a-InGaO (In:Ga = 2:1), O atom (bonded to 3 In and 1 Ga; 2.44 Å from the defect) at an O vacancy holding two H (charge 0; as two H on metals; the missing O was bonded to 1 In and 2 Ga; nearest metals Ga at 2.0 Å, Ga at 2.1 Å, In at 2.4 Å, In at 2.9 Å and Ga at 3.6 Å) by r2SCAN (remark: such values missed their lab check; a learned potential made the glass; the sign means little, as η is near 1) → quadrupole coupling C_Q of ¹⁷O 3.38 MHz, field-gradient asymmetry η 0.92
a-InZnO (In:Zn = 2:1), O atom (bonded to 4 In; to 3 In without the defect; 3.92 Å from the defect) at an O vacancy (charge 0; the missing O was bonded to 3 In and 1 Zn; nearest metals Zn at 1.8 Å, In at 1.8 Å, In at 2.5 Å, In at 2.7 Å and Zn at 3.8 Å) by LAK on r2SCAN geometries (remark: such values missed their lab check; a learned potential made the glass) → quadrupole coupling C_Q of ¹⁷O 1.98 MHz
amorphous phase of In-Ga-Zn-O with 3:2:1 cation stoichiometry, O atom (bonded to 1 In, 1 Ga and 1 Zn; 2.92 Å from the defect) at interstitial H (charge +1; as a hydroxyl; nearest metals In at 2.6 Å, In at 2.7 Å, In at 2.7 Å, Ga at 2.8 Å and In at 3.0 Å) by LAK on r2SCAN geometries (remark: such values missed their lab check; a learned potential made the glass) → quadrupole coupling C_Q of ¹⁷O -3.31 MHz
a-GaZnO (Ga:Zn = 1:2), O atom (of a hydroxyl; neighbours Ga at 1.87 Å (which has 4 O), Zn at 2.08 Å (4 O), Zn at 2.20 Å (4 O); H at 0.974 Å; 0.97 Å from the defect) at interstitial H (charge +1; as a hydroxyl; nearest metals Zn at 2.5 Å, Ga at 2.5 Å, Zn at 2.6 Å, Zn at 2.9 Å and Zn at 3.1 Å) by HSE06 on r2SCAN geometries (remark: such values missed their lab check; a learned potential made the glass) → quadrupole coupling C_Q of ¹⁷O -6.49 MHz, field-gradient asymmetry η 0.34
a-InGaO (In:Ga = 1:2), O atom (of a hydroxyl; neighbours Ga at 2.06 Å (which has 6 O), Ga at 2.08 Å (4 O), In at 2.23 Å (6 O); H at 1.034 Å; 1.03 Å from the defect) at interstitial H (charge -1; as a hydroxyl; nearest metals In at 2.5 Å, In at 2.5 Å, Ga at 2.5 Å, Ga at 2.6 Å and In at 2.6 Å) by LAK on r2SCAN geometries (remark: such values missed their lab check; a learned potential made the glass; metals trap two of the electrons, and in HSE06 such forms are almost never as stable as charge +1) → quadrupole coupling C_Q of ¹⁷O -2.79 MHz, field-gradient asymmetry η 0.74
amorphous phase of In-Ga-Zn-O with 10:1:1 cation stoichiometry, O atom (bonded to 4 In; 3.55 Å from the defect) at an O vacancy holding two H (charge 0; as two H on metals; the missing O was bonded to 2 In and 1 Ga; nearest metals In at 1.8 Å, In at 2.1 Å, Ga at 2.9 Å, In at 3.2 Å and In at 3.5 Å) by r2SCAN (remark: such values missed their lab check; a learned potential made the glass; the sign means little, as η is near 1) → quadrupole coupling C_Q of ¹⁷O 1.26 MHz, field-gradient asymmetry η 0.90
amorphous phase of In-Ga-Zn-O with 2:1:2 cation stoichiometry, O atom (bonded to 2 In and 2 Zn; 3.76 Å from the defect) at an O vacancy with one H 3.2 Å away (charge -1; as H on metal; the missing O was bonded to 1 In, 1 Ga and 2 Zn; the metals nearest to the vacant site are Ga at 1.5 Å, In at 1.9 Å, Zn at 2.2 Å, In at 3.0 Å and In at 3.6 Å) by HSE06 on r2SCAN geometries (remark: such values missed their lab check; a learned potential made the glass; metals trap two of the electrons, and in HSE06 such forms are almost never as stable as charge +1) → quadrupole coupling C_Q of ¹⁷O -2.05 MHz
a-InZnO (In:Zn = 5:1), O atom (bonded to 3 In and 1 Zn; 3.88 Å from the defect) at an O vacancy (charge +2; the missing O was bonded to 3 In; nearest metals In at 2.5 Å, In at 2.6 Å, In at 2.6 Å, In at 3.4 Å and In at 3.4 Å) by r2SCAN (remark: such values missed their lab check; a learned potential made the glass) → quadrupole coupling C_Q of ¹⁷O 2.57 MHz, field-gradient asymmetry η 0.75